As in place of one Si atom 4.5 Å below the Mo/Si-terminated tetragonal MoSi2(110) surface was studied in BEEF-vdW on rescaled rev-vdW-DF2 geometries (remark: the same calculation in rev-vdW-DF2 missed its lab check on pure metals), where its formation energy of substitutional As at the Si site relative to AsH$_{3}$(g) − 3/2 H$_{2}$(g) and Si(s) equals 0.19 eV.